Interstitial nitrogen in RuO₂ in P4₂/mnm (N takes a site of O and pushes that atom out, under 1 bar each of NH3 and H2, if no compound forms) was studied in RPBE on rescaled r²SCAN geometries (remark: not checked against measurements; run without spin, though r2SCAN would give the crystal moments), where its log10 of the solubility in N atoms per host atom (100 °C) equals -61.3, its log10 of the solubility in N atoms per host atom (400 °C) equals -33.2 and its log10 of the solubility in N atoms per host atom (800 °C) equals -20.0.